We ran DFT (PBE) on Be2PtLi in Fm-3m and found that its mass density is 8.52 g/cm³, its energy above the lowest-energy combination of other phases is 0 meV per atom, its E_coh is 4.16 eV per atom and its DOS at the Fermi level is 0.31 per eV per atom.
We ran DFT (PBEsol) on CaYCdIn in F-43m and found that its mass density is 5.69 g/cm³ and its DOS at the Fermi level is 0.43 per eV per atom.
When Mo3Hf3Ge2As in P-6 is calculated with r2SCAN meta-GGA, the mass density is 11.33 g/cm³, the E_coh is 5.76 eV per atom and the DOS at the Fermi level is 0.782 per eV per atom.
When Be16UC9 in R-3m is calculated with r2SCAN meta-GGA, the mass density is 4.27 g/cm³, the energy above the lowest-energy combination of other phases is 21 meV per atom, the E_coh is 5.45 eV per atom and the DOS at the Fermi level is 0.05 per eV per atom.
When TiSrN2 in I-42d is calculated with r2SCAN meta-GGA, the mass density is 4.36 g/cm³, the energy above the lowest-energy combination of other phases is 113 meV per atom and the E_coh is 5.51 eV per atom.
When MoSrLiN3 in Pna2_1 is calculated with r2SCAN meta-GGA, the mass density is 4.04 g/cm³, the energy above the lowest-energy combination of other phases is -27 meV per atom and the E_coh is 4.82 eV per atom.
We ran r2SCAN meta-GGA on PbBaBr3Cl in Pmn2_1 and found that its mass density is 5.46 g/cm³, its energy above the lowest-energy combination of other phases is 20 meV per atom and its E_coh is 3.60 eV per atom.
We ran r²SCAN+rVV10 on V2BaTl4O8 in Cm and found that its mass density is 6.81 g/cm³ and its E_coh is 5.03 eV per atom.
When Pd4Nb5P4 in I4/m is calculated with r2SCAN meta-GGA, the mass density is 8.62 g/cm³, the energy above the lowest-energy combination of other phases is 18 meV per atom, the E_coh is 5.60 eV per atom and the DOS at the Fermi level is 0.41 per eV per atom.
We ran r2SCAN meta-GGA on Al2VO8P in C2 and found that its mass density is 2.25 g/cm³, its energy above the lowest-energy combination of other phases is 31 meV per atom and its E_coh is 5.99 eV per atom.
When AgTe2 in P21/c is calculated with r²SCAN+rVV10, the mass density is 7.28 g/cm³, the energy above the lowest-energy combination of other phases is 34 meV per atom, the E_coh is 2.73 eV per atom and the DOS at the Fermi level is 0.37 per eV per atom.
We ran r2SCAN meta-GGA on ScMgSn in I4/mmm and found that its mass density is 4.54 g/cm³, its energy above the lowest-energy combination of other phases is -20 meV per atom, its E_coh is 3.53 eV per atom and its DOS at the Fermi level is 0.32 per eV per atom.
When Rh6Ca5Sb6 in Im-3m is calculated with r2SCAN meta-GGA, the mass density is 7.02 g/cm³, the energy above the lowest-energy combination of other phases is 41 meV per atom, the E_coh is 4.28 eV per atom and the DOS at the Fermi level is 0.39 per eV per atom.
When sodium cyanate in R3m is calculated with r2SCAN meta-GGA, the mass density is 1.94 g/cm³ and the E_coh is 5.12 eV per atom. Experiment gives it a density of 1.937 g/cm³ (F5_1 type).
We ran r2SCAN meta-GGA on Na2LiAlCl6 in P21/c and found that its mass density is 2.36 g/cm³, its energy above the lowest-energy combination of other phases is 39 meV per atom and its E_coh is 3.46 eV per atom.
When lead zinc tungstate in R3m is calculated with r2SCAN meta-GGA, the mass density is 9.61 g/cm³, the energy above the lowest-energy combination of other phases is 47 meV per atom and the E_coh is 4.99 eV per atom.